Crystal; Space group; Method; Calculated Eg^QP (G₀W₀) [eV]
thortveitite-type Cd2As2O7; C2/m; G₀W₀@r²SCAN; 4.42
Lu4Hf3O12; P-1; G₀W₀@r²SCAN; 6.74